Calculated properties

Within r²SCAN, antiperovskite La$_{3}$InO (Pm$\bar{3}$m) is found to have a volume of 26 A^3/atom.
Within r²SCAN, Co5PdPt2 (R3m) is found to have a volume of 13 A^3/atom.
Within r²SCAN, ordered Cd$_{0.25}$Zn$_{0.75}$Te (P$\bar{4}$m2) is found to have an E$_{form}$ of -0.6 eV per atom.
MnCo$_{3}$Ga$_{4}$ intermetallic (P4/mmm) was studied in r²SCAN, where its net magnetization equals 0.3 Bohr magnetons per atom.
Within r2SCAN+D3(BJ)-ATM, C$_{10}$H$_{12}$Sb$_{2}$O$_{4}$ (P$\bar{1}$) is found to have an E$_{form}$ of -0.2 eV per atom.
the potassium cadmium chromium bromide KCdCrBr$_{6}$ (P312) (under biaxial strain of +0.5% in the (0001) plane) was studied in HSE06, where its calculated band gap equals 3.2 eV.
MgYCu$_{2}$ intermetallic (P6$_{3}$/mmc) was studied in PBEsol, where its volume equals 18 A^3/atom.
the scandium palladium germanide ScPd$_{5}$Ge$_{2}$ (Immm) was studied in vdW-DF3-opt2 (remark: doubtful: it includes the strain energy of another functional's geometry), where its E$_{form}$ equals -0.6 eV per atom.
the potassium lithium uranium oxide K$_{2}$Li$_{4}$UO$_{6}$ (P$\bar{3}$m1) was studied in r²SCAN, where its E$_{form}$ equals -2.3 eV per atom.
Within HSE06, Cs4Ag2PAs (Amm2) (+0.8% biaxial strain in the (100) plane) is found to have a lattice constant a of 6.452 angstrom, a b of 11.20 angstrom, a unit-cell edge length c of 8.202 angstrom, a ρ of 4.782 g/cm³, an average nearest-neighbor distance ⟨d$_{NN}$⟩ of 3.123 angstrom and a min. Cs–1NN distance of 3.767 angstrom.
Within TM, CuCo intermetallic (Pmma) is found to have an E$_{form}$ of 0.1 eV per atom.
the rubidium copper titanium sulfide Rb$_{2}$Cu$_{2}$TiS$_{4}$ (P4$_{2}$/mcm) (under biaxial strain of -0.5% in the (001) plane) was studied in r²SCAN, where its electron effective mass m* equals 0.90 m_0.
Within WC, the calcium indium oxide Ca$_{3}$In$_{4}$O$_{9}$ (R32) (remark: doubtful: it includes the strain energy of another functional's geometry) is found to have an E$_{form}$ of -2.1 eV per atom.
the niobium boride Nb$_{3}$B$_{4}$ (Immm) (under biaxial strain of -1% in the (100) plane) was studied in LDA, where its density of states within about 0.2 eV of the Fermi energy equals 0.277 states/eV per atom, its total energy per atom referenced to zero strain equals 4.185 meV/atom and its average of the two in-plane principal stresses (tension taken as positive) equals -6.815 GPa.
Within HISS, GdPdSn intermetallic (P$\bar{6}$2m) (with the lattice vectors of GdPdAl) is found to have a net magnetization of 2.4 Bohr magnetons per atom.
ZnPt4Ni2Pd2 (Imm2) was studied in r²SCAN, where its E$_{form}$ equals -0.2 eV per atom.
Sc$_{8}$AsP$_{5}$Te$_{2}$ (Immm) was studied in MS1 (remark: doubtful: it includes the strain energy of another functional's geometry), where its E$_{form}$ equals -1.5 eV per atom.
Within DD-RSH-CAM, the cadmium tin oxide CdSn$_{3}$O$_{4}$ (I4mm) is found to have a calculated minimum direct band gap of 1.932 eV.
Within PBEsol, the palladium zirconium fluoride PdZrF$_{6}$ (R$\bar{3}$) (at p = 3 GPa) is found to have a reflectance (589 nm) of 4.746 %, a n at 589 nm of 1.557, an optical extinction coefficient at a wavelength of 589 nm of 0.009, a n at 193 nm of 1.544 and an optical extinction coefficient at a wavelength of 193 nm of 0.171.
SnAu$_{2}$InBi intermetallic (P3m1) was studied in HSE06, where its E$_{form}$ equals 0.0 eV per atom.
TaNiPt intermetallic (C2/m) (at p = 6 GPa) was studied in MS2 (remark: doubtful: the average over energy may be far from the value at the Fermi level itself, and can even change the other way), where its density of states within about 0.4 eV of the Fermi energy equals 0.465 states/eV per atom.
Within PET-OMat-S (machine-learned potential), the barium mercury bismuth antimonide BaHg$_{2}$BiSb (P2$_{1}$/m) (remark: without LO-TO splitting) is found to have a highest optical phonon frequency at Γ of 123 cm^-1.
Within HSE06, PbGe3C2 (P3m1) (-1.5% biaxial strain in the (11-20) plane) is found to have a calculated band gap of 0.0 eV.
Within MS-B86bl, Hf$_{3}$TaS$_{2}$Te$_{5}$Se (Pm) (biaxially strained by +3% in the (010) plane, cell otherwise fixed) is found to have a density of states within about 0.4 eV of the Fermi energy of 0.394 states/eV per atom.